DFT results

* Mo3S4 on 3C-SiC(001): r2SCAN specific interfacial energy 1.30 J m⁻²
* W on AlN(10-10): r2SCAN specific interfacial energy 3.19 J m⁻²
* Zr₂Si contact to Si (111), with segregated Pt: r2SCAN specific interfacial energy 0.19 J m⁻²
* VNi₂Ga contact to c-BN (110): r2SCAN specific interfacial energy 3.55 J m⁻²
* Pt contact to AlGaSb₂ (110): r2SCAN specific interfacial energy -2.06 J m⁻²
* V₃Pd contact to AlGaN₂ (0001): r2SCAN specific interfacial energy 0.64 J m⁻²
* ReSi contact to Si (100), with segregated P: r2SCAN specific interfacial energy 1.30 J m⁻²
* Zr₂Rh contact to AlSb (001): r2SCAN specific interfacial energy 0.10 J m⁻²
* Ti₃Ga contact to H-terminated diamond (111): r2SCAN specific interfacial energy 0.80 J m⁻²
* IrGe contact to ZnS (001): r2SCAN specific interfacial energy 1.44 J m⁻²
* AuSb₂ contact to 6H-SiC (000-1): r2SCAN specific interfacial energy 1.63 J m⁻²
* Er on Ga2AsP(001): r2SCAN specific interfacial energy -4.20 J m⁻²
* Hf₃Ge₂ contact to diamond (110): r2SCAN specific interfacial energy 3.50 J m⁻²
* V₂B₃ contact to O-terminated diamond (110): r2SCAN specific interfacial energy -0.69 J m⁻²
* YS on ZnO(0001): r2SCAN specific interfacial energy -3.81 J m⁻²
* Cr contact to AlP (001): r2SCAN specific interfacial energy 1.51 J m⁻²